crystal; functional; interface separation energy [J m-2]; d_min (film–substrate) [Å]; interface dipole barrier [eV]
strontium metatantalate (100)/Ga2AsP(100) [zincblende (110)] junction; r2SCAN+rVV10; 1.06; 2.02; -1.92